DFT results

Calculations on scandium tellurate (Sc₂TeO₆) (space group P321) with r2SCANh (remark: without LO-TO splitting) yield a maximum zone-center phonon frequency (no LO-TO splitting) of 800 cm^-1.